DFT results

crystal	case	method	remark	reaction energy for separately adsorbed reactants and products [eV]
the reaction CH3OH* → CH3* + OH* on Ir(211) precovered with 1.8 CH2CHCH2 per nm²	1.09 nm² cell	RPBE//rev-vdW-DF2	not checked against measurements	-1.03
CCCHCHO* + O* → CCCHCO* + OH* on Rh(100)	-	r2SCAN+rVV10//rev-vdW-DF2	not checked against measurements	0.00